First-principles data

single-silanol-terminated (101) surface of α-cristobalite SiO₂ with a hydroxyl density of 4.9 nm⁻², etch step (*NH)(*O)2SiF + HF(g) → (*NH)(*O)SiF2 + *OH (HF breaking the Si-O back bond; NH in place of one of the site's O neighbours), in-plane cell area of 1.63 nm² | transition-state theory on RPBE//r2SCAN+rVV10 (remark: r2SCAN+rVV10 missed its lab check on barriers) | log10 of the elementary-step rate per free surface site in s⁻¹ from the gas at p = 1 Torr and T = 25 °C -17.6 | log10 of the elementary-step rate per free surface site in s⁻¹ from the gas at p = 1 Torr and T = 250 °C -9.2 | log10 of the elementary-step rate per free surface site in s⁻¹ from the gas at p = 1 Torr and T = 600 °C -4.6 | log₁₀ of the surface reaction rate constant k (s⁻¹) from the adsorbed state at 25 °C -13.1 | log₁₀ of the surface reaction rate constant k (s⁻¹) from the adsorbed state at 250 °C -2.3 | log₁₀ of the surface reaction rate constant k (s⁻¹) from the adsorbed state at 600 °C 3.4
hydrogen-terminated silicon (111) with one Si-H bond per top-layer atom, etch step (*Si)GeH3 + H2O(g) → *SiH + GeH3(OH)(g) (H2O breaking the last Ge-Si back bond), in-plane cell area of 1.15 nm² | transition-state theory on RPBE//r2SCAN+rVV10 (remark: r2SCAN+rVV10 missed its lab check on barriers) | log10 of the elementary-step rate per free surface site in s⁻¹ from the gas at p = 1 Torr and T = 25 °C -29.9 | log10 of the elementary-step rate per free surface site in s⁻¹ from the gas at p = 1 Torr and T = 250 °C -16.2 | log10 of the elementary-step rate per free surface site in s⁻¹ from the gas at p = 1 Torr and T = 600 °C -8.8